LC-ωPBE-D3(BJ)/SMD//B3LYP-D4 gives the combined attack of HF and H3O⁺ on Si(OH)2F-OH with Si–O bond breaking in aqueous medium (3 further explicit waters, etchant at 1 mol/L, its parts already together, associative path) (remark: this method missed its lab check) a ΔG_RC relative to isolated reactants (T = 25 °C) of 22.3 kJ mol⁻¹, a G_rel of the Si–F bond-forming, H-transfer transition state TS1 (25 °C, zero at separated reactants) of 51.4 kJ mol⁻¹, a G_rel of the 1st intermediate (adduct, T = 25 °C, referenced to separated reactants) of 34.4 kJ mol⁻¹, a ΔG of the second intermediate vs. separated reactants (adduct, 25 °C) of 16.5 kJ mol⁻¹, a free energy of the third transition state (Si-O bond breaking) with respect to the isolated reactants at 25 °C of 31.1 kJ mol⁻¹ and a Gibbs free energy of the product complex relative to the separated reactants at 25 °C of 8.8 kJ mol⁻¹.

LC-ωPBE-D3(BJ)/SMD//B3LYP-D4 gives the aqueous cleavage of the Si-C bond of Si(OH)3-CH2SiH3 (a cluster model of SiC or SiCO) by water (helped by ethylenediamine) (3 further explicit waters, etchant at 1 mol/L, associative path) (remark: this method missed its lab check) a ΔG_RC relative to isolated reactants (T = 25 °C) of 5.0 kJ mol⁻¹, a G_rel of the Si–O bond-forming, H-transfer transition state TS1 (25 °C, zero at separated reactants) of 61.9 kJ mol⁻¹, a Gibbs free energy of the intermediate (adduct) relative to the separated reactants at 25 °C of 47.3 kJ mol⁻¹, a Gibbs free energy of TS2 (Si–C bond cleavage with H transfer) relative to the separated reactants at 25 °C of 129.1 kJ mol⁻¹ and a Gibbs free energy of the product complex relative to the separated reactants at 25 °C of -75.1 kJ mol⁻¹.

PBE0-D3(BJ)/SMD//B3LYP-D4 gives the Si-O bond-breaking step for hydridosilsesquioxane (cluster model SiH3-OSiH3) reacting with F⁻ in water (3 further explicit waters, etchant at 1 mol/L, associative path) (remark: this method missed its lab check) a ΔG_RC relative to isolated reactants (T = 25 °C) of 38.7 kJ mol⁻¹, a Gibbs free energy of the intermediate (adduct) relative to the separated reactants at 25 °C of 25.3 kJ mol⁻¹ and a Gibbs free energy of the product complex relative to the separated reactants at 25 °C of 40.4 kJ mol⁻¹.

LC-ωPBE-D3(BJ)/SMD//B3LYP-D4 gives the aqueous cleavage of the Ge-Si bond of Ge(SiH3)(OH)2-SiH3 (a cluster model of SiGe) by acid hydrolysis with H3O⁺ (3 further explicit waters, etchant at 1 mol/L, direct path with no adduct) (remark: this method missed its lab check; probably too high, as the hydronium must stay beside the bond) a ΔG_RC relative to isolated reactants (T = 25 °C) of 22.4 kJ mol⁻¹, a ΔG(TS) vs. isolated reactants at 25 °C (Ge–O formation, Ge–Si scission, 3 H transfers) of 205.5 kJ mol⁻¹ and a Gibbs free energy of the product complex relative to the separated reactants at 25 °C of 7.9 kJ mol⁻¹.

ωB97M-V/SMD//B3LYP-D4 predicts that the reaction in which peracetic acid oxidizes the Si–Ge bond of the SiGe model cluster SiH3–GeH3 in water (3 further explicit waters, etchant at 1 mol/L, one-step oxidation) (remark: this method missed its lab check) has a ΔG_RC relative to isolated reactants (T = 25 °C) of 23.5 kJ mol⁻¹, a Gibbs energy of the transition state relative to the separated reactants (Si-O forms, Ge-O forms, Si-Ge breaks, O-O breaks and H transfer, 25 °C) of 114.9 kJ/mol and a Gibbs free energy of the product complex relative to the separated reactants at 25 °C of -412.1 kJ mol⁻¹.

LC-ωPBE-D3(BJ)/SMD//B3LYP-D4 predicts that the aqueous cleavage of the Si-F bond of Si(OH)2F-F by acid hydrolysis with H3O⁺ (3 further explicit waters, etchant at 1 mol/L, associative path) (remark: this method missed its lab check; probably too high, as the hydronium must stay beside the bond) has a ΔG_RC relative to isolated reactants (T = 25 °C) of 34.8 kJ mol⁻¹, a first transition-state free energy referenced to the reactants at infinite separation (silicon–oxygen bond formation, 25 °C) of 65.9 kJ mol⁻¹, a G_rel of the 1st intermediate (adduct, T = 25 °C, referenced to separated reactants) of 51.2 kJ mol⁻¹, a ΔG(TS2, 2 H transfers) vs. separated reactants at 25 °C of 91.5 kJ mol⁻¹, a ΔG of the second intermediate vs. separated reactants (adduct, 25 °C) of 58.6 kJ mol⁻¹ and a Gibbs free energy of TS3 (Si-F bond cleavage and H transfer) relative to the separated reactants at 25 °C of 86.8 kJ mol⁻¹.

PBE0-D3(BJ)/SMD//B3LYP-D4 predicts that the aqueous cleavage of the Si-Ge bond of SiH2(OH)-Ge(SiH3)3 (a cluster model of SiGe) by HF (3 further explicit waters, etchant at 1 mol/L, associative path) (remark: this method missed its lab check) has a ΔG_RC relative to isolated reactants (T = 25 °C) of 14.6 kJ mol⁻¹, a free energy of TS1 with respect to the isolated reactants at 25 °C (Si–F formation with 2 H transfers) of 54.2 kJ mol⁻¹, a G_rel of the 1st intermediate (adduct, T = 25 °C, referenced to separated reactants) of 43.0 kJ mol⁻¹, a second-intermediate free energy referenced to the free reactants (bond broken, entering group bonded to the centre, 25 °C) of 30.0 kJ mol⁻¹, a Gibbs energy ΔG of transition state 3 (hydrogen transfer step) with respect to infinitely separated reactants at 25 °C of 31.8 kJ mol⁻¹ and a Gibbs free energy of the product complex relative to the separated reactants at 25 °C of -51.9 kJ mol⁻¹.

LC-ωPBE-D3(BJ)/SMD//B3LYP-D4 gives the GeH(SiH3)F-H + CH3CO3H reaction in water (Ge-H bond oxidation, SiGe cluster model) (3 further explicit waters, etchant at 1 mol/L, multistep oxidation) (remark: this method missed its lab check) a ΔG_RC relative to isolated reactants (T = 25 °C) of 21.4 kJ mol⁻¹, a Gibbs free energy of the intermediate (adduct) relative to the separated reactants at 25 °C of 19.8 kJ mol⁻¹, a Gibbs energy of the second transition state relative to the separated reactants (Ge-O forms, H-O forms, Ge-H breaks and O-O breaks, 25 °C) of 153.5 kJ/mol and a Gibbs free energy of the product complex relative to the separated reactants at 25 °C of -367.1 kJ mol⁻¹.